{"formula": "amorphous Ga-Zn oxide (Ga:Zn = 1:2)", "case": "Zn atom (bonded to 5 O; 3.29 Å from the defect) at an O vacancy holding one H (charge +1; as H on metal; the missing O was bonded to 1 Ga and 2 Zn; nearest metals Ga at 1.7 Å, Zn at 1.9 Å, Zn at 3.3 Å, Zn at 3.3 Å and Ga at 3.3 Å)", "xc": "r2SCAN meta-GGA", "remark": "not checked against measurements; a learned potential made the glass; without the cell's charged background, about 0.2 eV higher per unit of positive charge; with the core hole its sign may differ", "Zn 1s binding energy shift without final-state effects, relative to the Zn average in the defect-free film [eV]": -0.06, "initial-state zinc 1s core-electron binding energy minus that of the same atom without the defect [eV]": -0.04}
{"formula": "amorphous multicomponent oxide with In, Ga and Zn cations in a mole ratio of 1:3:6", "case": "Zn atom (bonded to 4 O; to 3 O without the defect; 2.73 Å from the defect) at interstitial H (charge -1; as a hydroxyl; nearest metals Ga at 2.3 Å, Zn at 2.3 Å, Zn at 2.6 Å, Zn at 2.7 Å and Zn at 2.8 Å)", "xc": "r2SCAN meta-GGA", "remark": "not checked against measurements; a learned potential made the glass; metals trap two of the electrons, and in HSE06 such forms are almost never as stable as charge +1; without the cell's charged background, about 0.2 eV higher per unit of positive charge; with the core hole its sign may differ", "Zn 1s binding energy shift without final-state effects, relative to the Zn average in the defect-free film [eV]": -0.17, "initial-state zinc 1s core-electron binding energy minus that of the same atom without the defect [eV]": -1.00}
{"formula": "amorphous multicomponent oxide with In, Ga and Zn cations in a mole ratio of 1:2:1", "case": "Zn atom (neighbours O at 1.90, 2.00, 2.01 and 2.08 Å; nearest metal Ga at 2.79 Å; 2.09 Å from the defect) at an O vacancy (charge +2; the missing O was bonded to 1 In and 2 Zn; nearest metals Zn at 2.0 Å, In at 2.0 Å, Zn at 2.1 Å, Ga at 3.5 Å and In at 3.7 Å)", "xc": "r2SCAN meta-GGA", "remark": "not checked against measurements; a learned potential made the glass; includes a lasting rearrangement of the glass; without the cell's charged background, about 0.2 eV higher per unit of positive charge; with the core hole its sign may differ", "Zn 1s binding energy shift without final-state effects, relative to the Zn average in the defect-free film [eV]": 0.86, "initial-state zinc 1s core-electron binding energy minus that of the same atom without the defect [eV]": 0.86}
{"formula": "non-crystalline Ga-Zn oxide of metal composition Ga:Zn = 1:1", "case": "Zn atom (bonded to 4 O; 2.44 Å from the defect) at an O vacancy (charge +2; the missing O was bonded to 1 Ga and 3 Zn; nearest metals Ga at 2.1 Å, Zn at 2.2 Å, Zn at 2.3 Å, Zn at 2.4 Å and Zn at 3.7 Å)", "xc": "r2SCAN meta-GGA", "remark": "not checked against measurements; a learned potential made the glass; without the cell's charged background, about 0.2 eV higher per unit of positive charge; with the core hole its sign may differ", "Zn 1s binding energy shift without final-state effects, relative to the Zn average in the defect-free film [eV]": 1.17, "initial-state zinc 1s core-electron binding energy minus that of the same atom without the defect [eV]": 1.03}
{"formula": "non-crystalline Ga-Zn oxide of metal composition Ga:Zn = 1:5", "case": "Zn atom (bonded to 4 O; 3.81 Å from the defect) at an O vacancy holding one H (charge -1; as H on metal; the missing O was bonded to 4 Zn; nearest metals Zn at 1.6 Å, Zn at 1.7 Å, Zn at 1.7 Å, Zn at 2.2 Å and Zn at 3.5 Å)", "xc": "r2SCAN meta-GGA", "remark": "not checked against measurements; a learned potential made the glass; metals trap two of the electrons, and in HSE06 such forms are almost never as stable as charge +1; without the cell's charged background, about 0.2 eV higher per unit of positive charge; with the core hole its sign may differ", "Zn 1s binding energy shift without final-state effects, relative to the Zn average in the defect-free film [eV]": 0.28, "initial-state zinc 1s core-electron binding energy minus that of the same atom without the defect [eV]": -0.01}
{"formula": "amorphous multicomponent oxide with In, Ga and Zn cations in a mole ratio of 5:1:6", "case": "Zn atom (with a share of the trapped electrons; neighbours O at 1.99, 2.06 and 2.17 Å; nearest metal Zn at 2.43 Å; 1.6 Å from the defect) at an O vacancy with one H 2.4 Å away (charge -1; as H on metal; the missing O was bonded to 1 In and 2 Zn; the metals nearest to the vacant site are Zn at 1.5 Å, Zn at 1.6 Å, In at 2.4 Å, Zn at 2.8 Å and Zn at 2.9 Å)", "xc": "r2SCAN meta-GGA", "remark": "not checked against measurements; a learned potential made the glass; it may ionize in a larger cell; metals trap two of the electrons, and in HSE06 such forms are almost never as stable as charge +1; without the cell's charged background, about 0.2 eV higher per unit of positive charge; with the core hole its sign may differ", "Zn 1s binding energy shift without final-state effects, relative to the Zn average in the defect-free film [eV]": 0.49, "initial-state zinc 1s core-electron binding energy minus that of the same atom without the defect [eV]": 0.72}
{"formula": "amorphous multicomponent oxide with In, Ga and Zn cations in a mole ratio of 3:2:1", "case": "Zn atom (bonded to 4 O; 2.55 Å from the defect) at interstitial H (charge +1; as a hydroxyl; nearest metals In at 2.5 Å, Zn at 2.5 Å, Zn at 2.8 Å, In at 2.9 Å and In at 3.0 Å)", "xc": "r2SCAN meta-GGA", "remark": "not checked against measurements; a learned potential made the glass; without the cell's charged background, about 0.2 eV higher per unit of positive charge; with the core hole its sign may differ", "Zn 1s binding energy shift without final-state effects, relative to the Zn average in the defect-free film [eV]": 0.33, "initial-state zinc 1s core-electron binding energy minus that of the same atom without the defect [eV]": 0.27}
{"formula": "amorphous In-Ga-Zn oxide (In:Ga:Zn = 2:1:3)", "case": "Zn atom (bonded to 4 O; to 5 O without the defect; 2.18 Å from the defect) at an O vacancy with two H 3.6 and 3.9 Å away (charge +2; as one H on metal and a hydroxyl; the missing O was bonded to 1 In and 3 Zn; the metals nearest to the vacant site are Zn at 1.7 Å, Zn at 2.2 Å, Zn at 2.2 Å, In at 2.5 Å and Zn at 3.0 Å)", "xc": "r2SCAN meta-GGA", "remark": "not checked against measurements; a learned potential made the glass; without the cell's charged background, about 0.2 eV higher per unit of positive charge; with the core hole its sign may differ", "Zn 1s binding energy shift without final-state effects, relative to the Zn average in the defect-free film [eV]": 0.63, "initial-state zinc 1s core-electron binding energy minus that of the same atom without the defect [eV]": 0.55}
{"formula": "amorphous multicomponent oxide with In, Ga and Zn cations in a mole ratio of 1:1:4", "case": "Zn atom (bonded to 4 O; 3.14 Å from the defect) at interstitial H (charge -1; as a hydroxyl; nearest metals Zn at 2.5 Å, Zn at 2.7 Å, Zn at 2.8 Å, Zn at 2.8 Å and Ga at 3.0 Å)", "xc": "r2SCAN meta-GGA", "remark": "not checked against measurements; a learned potential made the glass; metals trap two of the electrons, and in HSE06 such forms are almost never as stable as charge +1; without the cell's charged background, about 0.2 eV higher per unit of positive charge; with the core hole its sign may differ", "Zn 1s binding energy shift without final-state effects, relative to the Zn average in the defect-free film [eV]": -0.03, "initial-state zinc 1s core-electron binding energy minus that of the same atom without the defect [eV]": 0.01}
{"formula": "amorphous multicomponent oxide with In, Ga and Zn cations in a mole ratio of 4:2:3", "case": "Zn atom (bonded to 4 O; to 5 O without the defect; 2.10 Å from the defect) at an O vacancy (charge 0; the missing O was bonded to 1 In, 1 Ga and 2 Zn; nearest metals Ga at 1.5 Å, Zn at 1.7 Å, Zn at 2.1 Å, In at 2.4 Å and Zn at 3.4 Å)", "xc": "r2SCAN meta-GGA", "remark": "not checked against measurements; a learned potential made the glass; with the core hole its sign may differ", "Zn 1s binding energy shift without final-state effects, relative to the Zn average in the defect-free film [eV]": 0.29, "initial-state zinc 1s core-electron binding energy minus that of the same atom without the defect [eV]": 0.43}
{"formula": "amorphous In-Ga-Zn oxide (In:Ga:Zn = 1:1:2)", "case": "Zn atom (bonded to 3 O; to 4 O without the defect; 1.72 Å from the defect) (the lower in shift of 2 such) at an O vacancy (charge 0; the missing O was bonded to 1 Ga and 3 Zn; nearest metals Ga at 1.4 Å, Zn at 1.7 Å, Zn at 1.7 Å, Zn at 2.3 Å and Zn at 3.3 Å)", "xc": "r2SCAN meta-GGA", "remark": "not checked against measurements; a learned potential made the glass; with the core hole its sign may differ", "Zn 1s binding energy shift without final-state effects, relative to the Zn average in the defect-free film [eV]": 0.67, "initial-state zinc 1s core-electron binding energy minus that of the same atom without the defect [eV]": 0.82}
{"formula": "non-crystalline In-Zn oxide of metal composition In:Zn = 1:3", "case": "Zn atom (bonded to 4 O; 3.62 Å from the defect) at an O vacancy with one H 3.4 Å away (charge -1; as H on metal; the missing O was bonded to 3 In and 1 Zn; the metals nearest to the vacant site are In at 1.7 Å, Zn at 2.0 Å, Zn at 2.2 Å, Zn at 2.7 Å and Zn at 3.0 Å)", "xc": "r2SCAN meta-GGA", "remark": "not checked against measurements; a learned potential made the glass; it may ionize in a larger cell; metals trap two of the electrons, and in HSE06 such forms are almost never as stable as charge +1; without the cell's charged background, about 0.2 eV higher per unit of positive charge; with the core hole its sign may differ", "Zn 1s binding energy shift without final-state effects, relative to the Zn average in the defect-free film [eV]": -0.09, "initial-state zinc 1s core-electron binding energy minus that of the same atom without the defect [eV]": 0.22}
{"formula": "amorphous In-Ga-Zn oxide (In:Ga:Zn = 1:3:2)", "case": "Zn atom (bonded to 4 O; 3.76 Å from the defect) at interstitial H (charge -1; as H on metal; nearest metals Zn at 1.8 Å, In at 2.0 Å, Zn at 2.0 Å, Ga at 3.1 Å and Zn at 3.6 Å)", "xc": "r2SCAN meta-GGA", "remark": "not checked against measurements; a learned potential made the glass; usually not the lowest form at this charge; includes a lasting rearrangement of the glass; without the cell's charged background, about 0.2 eV higher per unit of positive charge; with the core hole its sign may differ", "Zn 1s binding energy shift without final-state effects, relative to the Zn average in the defect-free film [eV]": 0.19, "initial-state zinc 1s core-electron binding energy minus that of the same atom without the defect [eV]": 0.05}
{"formula": "non-crystalline In-Zn oxide of metal composition In:Zn = 1:1", "case": "Zn atom (bonded to 4 O; 2.43 Å from the defect) at interstitial H (charge -1; as a hydroxyl; nearest metals Zn at 2.4 Å, Zn at 2.5 Å, Zn at 2.6 Å, Zn at 2.8 Å and In at 3.3 Å)", "xc": "r2SCAN meta-GGA", "remark": "not checked against measurements; a learned potential made the glass; it may ionize in a larger cell; metals trap two of the electrons, and in HSE06 such forms are almost never as stable as charge +1; without the cell's charged background, about 0.2 eV higher per unit of positive charge; with the core hole its sign may differ", "Zn 1s binding energy shift without final-state effects, relative to the Zn average in the defect-free film [eV]": 0.13, "initial-state zinc 1s core-electron binding energy minus that of the same atom without the defect [eV]": 0.10}
{"formula": "non-crystalline In-Zn oxide of metal composition In:Zn = 1:2", "case": "Zn atom (bonded to 4 O; 2.64 Å from the defect) at an O vacancy (charge +2; the missing O was bonded to 2 In and 1 Zn; nearest metals In at 2.1 Å, Zn at 2.2 Å, In at 2.3 Å, Zn at 2.6 Å and Zn at 3.2 Å)", "xc": "r2SCAN meta-GGA", "remark": "not checked against measurements; a learned potential made the glass; without the cell's charged background, about 0.2 eV higher per unit of positive charge; with the core hole its sign may differ", "Zn 1s binding energy shift without final-state effects, relative to the Zn average in the defect-free film [eV]": 0.16, "initial-state zinc 1s core-electron binding energy minus that of the same atom without the defect [eV]": 0.33}
{"formula": "non-crystalline In-Zn oxide of metal composition In:Zn = 2:1", "case": "Zn atom (bonded to 4 O; 3.75 Å from the defect) at an O vacancy (charge +2; the missing O was bonded to 1 In and 3 Zn; nearest metals Zn at 1.8 Å, Zn at 2.0 Å, In at 2.7 Å, Zn at 2.7 Å and In at 3.3 Å)", "xc": "r2SCAN meta-GGA", "remark": "not checked against measurements; a learned potential made the glass; without the cell's charged background, about 0.2 eV higher per unit of positive charge; with the core hole its sign may differ", "Zn 1s binding energy shift without final-state effects, relative to the Zn average in the defect-free film [eV]": 0.34, "initial-state zinc 1s core-electron binding energy minus that of the same atom without the defect [eV]": 0.48}